Computed values

Task: estimate the r2SCAN+rVV10 with HSE06 band edges result for a missing mercury atom (VHg) in monoclinic Hg2ZnSe3 [Cc] (at (0, 0.08, 0) on Wyckoff site 4a, growth optimized to form this defect) (remark: further charges may be stable).
Answer: formation energy with Fermi level at valence band top (charge +2) 1.47 eV, formation energy with Fermi level at valence band top (charge 0) 1.51 eV and formation energy with Fermi level at valence band top (charge -2) 2.04 eV

Q: What does r2SCAN give for cubic LiBa2OsO6 [Fm-3m]?
A: The theoretical band gap with spin-orbit coupling is 0.00 eV.